[PBEsol] W (Im-3m), Ga on W's site at the 1/2⟨111⟩ 71° mixed dislocation, Burgers vector 1/2⟨111⟩, line along ⟨111⟩, glide plane (110), one defect per 8.2 Å of line: shortest bond length of Ga at the dislocation core = 2.49 Å, Löwdin Q(Ga), core site = -0.80 e, core-centre distance of the minimum-energy site = 1.2 Å, excess Voronoi cell volume at its preferred segregation site in the solute-free core = -3.1 %